Computed values

bare Pt(111) vs. a-SiO$_2$ (4.1 OH/nm²), initial uptake of bis(2,4-dimethylpentadienyl)ruthenium with no inhibitor, precursor at 10 Pa by transition-state theory on optB88-vdW//r2SCAN+rVV10 (no better than guessing on published processes) (remark: r2SCAN+rVV10 missed its lab check on sticking probabilities; first steps on ideal surfaces, not a film's selectivity; one patch of a glass that a learned potential made; the slab has a lower form; this approach missed its lab check on selectivity; uptake on Pt(111) may be too high; uptake on SiO2 is rough) → decadic logarithm of the uptake rate ratio r(Pt(111))/r(SiO$_2$) at 250 °C 4.6, decadic logarithm of the uptake rate ratio r(Pt(111))/r(SiO$_2$) at 350 °C 4.3